DFT-r2SCAN predicts that rhombohedral KCa12Si4O26S2F [#166] has a rms displacement along one axis at 298 K (K) of 0.153 Å, a rms displacement along one axis at 298 K (Ca) of 0.081 Å, a rms displacement along one axis at 298 K (Si) of 0.067 Å, a rms displacement along one axis at 298 K (S) of 0.080 Å, a rms displacement along one axis at 298 K (O) of 0.098 Å and a rms displacement along one axis at 298 K (F) of 0.076 Å.
DFT-r2SCAN gives orthorhombic Mg2BN2Cl [#61] a rms displacement along one axis at 298 K (Mg) of 0.107 Å, a rms displacement along one axis at 298 K (B) of 0.087 Å, a rms displacement along one axis at 298 K (N) of 0.089 Å and a rms displacement along one axis at 298 K (Cl) of 0.114 Å.
DFT-r2SCAN gives orthorhombic SnMn2S4 [#65] a rms displacement along one axis at 298 K (Mn) of 0.111 Å, a rms displacement along one axis at 298 K (Sn) of 0.087 Å and a rms displacement along one axis at 298 K (S) of 0.090 Å.
r²SCAN+U predicts that monoclinic Mn4Ca5O9 [#8] has a rms displacement along one axis at 298 K (Ca) of 0.070 Å, a rms displacement along one axis at 298 K (Mn) of 0.085 Å and a rms displacement along one axis at 298 K (O) of 0.080 Å.
r²SCAN+rVV10 gives hexagonal BiAgBa [#194] a rms displacement along one axis at 298 K (Ba) of 0.111 Å, a rms displacement along one axis at 298 K (Ag) of 0.130 Å and a rms displacement along one axis at 298 K (Bi) of 0.111 Å.
r²SCAN+rVV10 predicts that orthorhombic BiAsSe [#62] has a rms displacement along one axis at 298 K (Bi) of 0.115 Å, a rms displacement along one axis at 298 K (As) of 0.111 Å and a rms displacement along one axis at 298 K (Se) of 0.109 Å.
DFT-r2SCAN predicts that orthorhombic Co2Sc3Si3 [#63] has a rms displacement along one axis at 298 K (Sc) of 0.074 Å, a rms displacement along one axis at 298 K (Co) of 0.070 Å and a rms displacement along one axis at 298 K (Si) of 0.070 Å.
DFT-r2SCAN gives orthorhombic RhMgCuO4 [#74] a rms displacement along one axis at 298 K (Cu) of 0.064 Å, a rms displacement along one axis at 298 K (Mg) of 0.074 Å, a rms displacement along one axis at 298 K (Rh) of 0.057 Å and a rms displacement along one axis at 298 K (O) of 0.075 Å.
DFT-r2SCAN gives CdBeO2 [Pna21] a rms displacement along one axis at 298 K (Cd) of 0.087 Å, a rms displacement along one axis at 298 K (Be) of 0.077 Å and a rms displacement along one axis at 298 K (O) of 0.079 Å.
DFT-r2SCAN gives pyrochlore Tc2Nd2O7 a rms displacement along one axis at 298 K (Nd) of 0.080 Å, a rms displacement along one axis at 298 K (Tc) of 0.054 Å and a rms displacement along one axis at 298 K (O) of 0.075 Å.
r²SCAN+rVV10 predicts that monoclinic NbTlOBr4 [#5] has a rms displacement along one axis at 298 K (Tl) of 0.189 Å, a rms displacement along one axis at 298 K (Nb) of 0.109 Å, a rms displacement along one axis at 298 K (O) of 0.127 Å and a rms displacement along one axis at 298 K (Br) of 0.138 Å.
DFT-r2SCAN gives CsCl-type GaNi a rms displacement along one axis at 298 K (Ni) of 0.103 Å and a rms displacement along one axis at 298 K (Ga) of 0.084 Å.
DFT-r2SCAN gives monoclinic CrAl2GaS6 [#15] a rms displacement along one axis at 298 K (Ga) of 0.097 Å, a rms displacement along one axis at 298 K (Al) of 0.084 Å, a rms displacement along one axis at 298 K (Cr) of 0.075 Å and a rms displacement along one axis at 298 K (S) of 0.090 Å.
DFT-r2SCAN gives triclinic AgSn4P6O24 [#2] a rms displacement along one axis at 298 K (Ag) of 0.108 Å, a rms displacement along one axis at 298 K (Sn) of 0.071 Å, a rms displacement along one axis at 298 K (P) of 0.074 Å and a rms displacement along one axis at 298 K (O) of 0.109 Å.
r²SCAN+U predicts that MgMnSiO4 [Pnma] has a rms displacement along one axis at 298 K (Mg) of 0.076 Å, a rms displacement along one axis at 298 K (Mn) of 0.076 Å, a rms displacement along one axis at 298 K (Si) of 0.063 Å and a rms displacement along one axis at 298 K (O) of 0.077 Å.
DFT-r2SCAN gives hexagonal IrMn3 [#194] a rms displacement along one axis at 298 K (Mn) of 0.077 Å and a rms displacement along one axis at 298 K (Ir) of 0.070 Å.